First-principles data

At the r2SCAN level, ScZrAu4 (space group P4/mmm) shows a plasma frequency ωp of 3.43 eV, a root mean square (RMS) electron velocity on the Fermi surface of 5.35 ×10⁵ m/s, a bulk resistivity × electron mean free path of 23.2 ×10⁻¹⁶ Ω m², a ħω_p,min of 1.78 eV, a largest principal value of ωp of 4.00 eV and a ρλ product along the best axis of 17.0 ×10⁻¹⁶ Ω m². At the r2SCAN level, BaAgAu2Si (space group P4/mmm) shows a plasma frequency ωp of 5.79 eV, a root mean square (RMS) electron velocity on the Fermi surface of 10.4 ×10⁵ m/s, a bulk resistivity × electron mean free path of 16.0 ×10⁻¹⁶ Ω m², a ħω_p,min of 3.48 eV, a largest principal value of ωp of 6.65 eV and a ρλ product along the best axis of 12.7 ×10⁻¹⁶ Ω m². At the r2SCAN level, V2W3 (space group P-1) shows a plasma frequency ωp of 5.68 eV, a root mean square (RMS) electron velocity on the Fermi surface of 5.82 ×10⁵ m/s, a bulk resistivity × electron mean free path of 9.78 ×10⁻¹⁶ Ω m², a ħω_p,min of 5.15 eV, a largest principal value of ωp of 6.41 eV and a ρλ product along the best axis of 8.10 ×10⁻¹⁶ Ω m². At the r²SCAN+rVV10 level, CaC12 (space group P6/mmm) shows a plasma frequency ωp of 5.28 eV, a root mean square (RMS) electron velocity on the Fermi surface of 7.40 ×10⁵ m/s, a bulk resistivity × electron mean free path of 13.5 ×10⁻¹⁶ Ω m², a ħω_p,min of 2.49 eV, a largest principal value of ωp of 6.22 eV and a ρλ product along the best axis of 9.91 ×10⁻¹⁶ Ω m². According to r²SCAN+rVV10, Ba2RhPt (space group R3m) has a plasma frequency ωp of 2.30 eV, a root mean square (RMS) electron velocity on the Fermi surface of 4.95 ×10⁵ m/s, a bulk resistivity × electron mean free path of 48.1 ×10⁻¹⁶ Ω m², a ħω_p,min of 1.53 eV, a largest principal value of ωp of 2.60 eV and a ρλ product along the best axis of 37.0 ×10⁻¹⁶ Ω m². According to r2SCAN, CaY4Zn5 (space group P4/mmm) has a plasma frequency ωp of 3.70 eV, a root mean square (RMS) electron velocity on the Fermi surface of 3.79 ×10⁵ m/s, a bulk resistivity × electron mean free path of 15.5 ×10⁻¹⁶ Ω m², a ħω_p,min of 3.29 eV, a largest principal value of ωp of 3.88 eV and a ρλ product along the best axis of 13.8 ×10⁻¹⁶ Ω m². At the r2SCAN level, La12ZrIn3 (space group P4/mmm) shows a plasma frequency ωp of 2.37 eV, a root mean square (RMS) electron velocity on the Fermi surface of 2.39 ×10⁵ m/s, a bulk resistivity × electron mean free path of 23.0 ×10⁻¹⁶ Ω m², a ħω_p,min of 1.91 eV, a largest principal value of ωp of 2.57 eV and a ρλ product along the best axis of 20.2 ×10⁻¹⁶ Ω m². According to r2SCAN, CaCu5-type NdPt5 has a plasma frequency ωp of 5.16 eV, a root mean square (RMS) electron velocity on the Fermi surface of 5.36 ×10⁵ m/s, a bulk resistivity × electron mean free path of 10.3 ×10⁻¹⁶ Ω m², a ħω_p,min of 4.54 eV, a largest principal value of ωp of 6.23 eV and a ρλ product along the best axis of 7.12 ×10⁻¹⁶ Ω m². According to r2SCAN, Sc3Pd7 (space group C2/m) has a plasma frequency ωp of 3.61 eV, a root mean square (RMS) electron velocity on the Fermi surface of 4.78 ×10⁵ m/s, a bulk resistivity × electron mean free path of 19.8 ×10⁻¹⁶ Ω m², a ħω_p,min of 3.47 eV, a largest principal value of ωp of 3.75 eV and a ρλ product along the best axis of 18.6 ×10⁻¹⁶ Ω m². At the r2SCAN level, Y3In (space group I4/mmm) shows a plasma frequency ωp of 1.28 eV, a root mean square (RMS) electron velocity on the Fermi surface of 1.71 ×10⁵ m/s, a bulk resistivity × electron mean free path of 59.9 ×10⁻¹⁶ Ω m², a ħω_p,min of 1.26 eV, a largest principal value of ωp of 1.30 eV and a ρλ product along the best axis of 57.1 ×10⁻¹⁶ Ω m². According to r2SCAN, Tb4HfAl15 (space group R-3m) has a plasma frequency ωp of 3.92 eV, a root mean square (RMS) electron velocity on the Fermi surface of 6.66 ×10⁵ m/s, a bulk resistivity × electron mean free path of 22.8 ×10⁻¹⁶ Ω m², a ħω_p,min of 3.40 eV, a largest principal value of ωp of 4.16 eV and a ρλ product along the best axis of 20.2 ×10⁻¹⁶ Ω m². According to r2SCAN, LaY3Ni2 (space group C2/m) has a plasma frequency ωp of 1.87 eV, a root mean square (RMS) electron velocity on the Fermi surface of 1.96 ×10⁵ m/s, a bulk resistivity × electron mean free path of 30.3 ×10⁻¹⁶ Ω m², a ħω_p,min of 1.60 eV, a largest principal value of ωp of 2.03 eV and a ρλ product along the best axis of 26.3 ×10⁻¹⁶ Ω m². At the r2SCAN level, La2Au2Zn (space group P4/mbm) shows a plasma frequency ωp of 3.87 eV, a root mean square (RMS) electron velocity on the Fermi surface of 4.28 ×10⁵ m/s, a bulk resistivity × electron mean free path of 15.0 ×10⁻¹⁶ Ω m², a ħω_p,min of 3.75 eV, a largest principal value of ωp of 4.09 eV and a ρλ product along the best axis of 13.3 ×10⁻¹⁶ Ω m². According to r2SCAN, NiPd2Cu (space group P4/mmm) has a plasma frequency ωp of 6.23 eV, a root mean square (RMS) electron velocity on the Fermi surface of 5.48 ×10⁵ m/s, a bulk resistivity × electron mean free path of 8.26 ×10⁻¹⁶ Ω m², a ħω_p,min of 6.21 eV, a largest principal value of ωp of 6.26 eV and a ρλ product along the best axis of 8.20 ×10⁻¹⁶ Ω m². At the r2SCAN level, Zr2CoGe (space group Pmn2_1) shows a plasma frequency ωp of 2.24 eV, a root mean square (RMS) electron velocity on the Fermi surface of 1.97 ×10⁵ m/s, a bulk resistivity × electron mean free path of 21.2 ×10⁻¹⁶ Ω m², a ħω_p,min of 1.69 eV, a largest principal value of ωp of 2.60 eV and a ρλ product along the best axis of 15.2 ×10⁻¹⁶ Ω m². At the r2SCAN level, CuGa5 (space group P2_1/m) shows a plasma frequency ωp of 6.33 eV, a root mean square (RMS) electron velocity on the Fermi surface of 9.49 ×10⁵ m/s, a bulk resistivity × electron mean free path of 12.3 ×10⁻¹⁶ Ω m², a ħω_p,min of 5.35 eV, a largest principal value of ωp of 7.05 eV and a ρλ product along the best axis of 10.1 ×10⁻¹⁶ Ω m².